r2SCAN+rVV10 with HSE06 band edges predicts that a Fe substitutional on Mg in Cu₂MgSiTe₄ (I4̄2m, No. 121) (at the chemical potential limit most favorable to the defect) (remark: further charges may be stable) has an E_form (EF at midgap) of 0.90 eV.
HSE gives K vacancy in KAgHfTe2Se (P21/m) an E(0/−1) - E_VBM of 0.03 eV and an E_CBM - E(0/−1) of 0.59 eV.
HSE gives the La₂CuScTe₅(010) surface (Cmc2₁, No. 36) (Te-terminated, with ScTe beneath, from the bulk band edges) an IP of 4.98 eV.
r²SCAN gives the CaRh₂B₂(001) surface (Fddd, No. 70) (Rh-terminated, with CaB₂ beneath) a tensile surface stress τ averaged over in-plane directions of 0.8 N/m.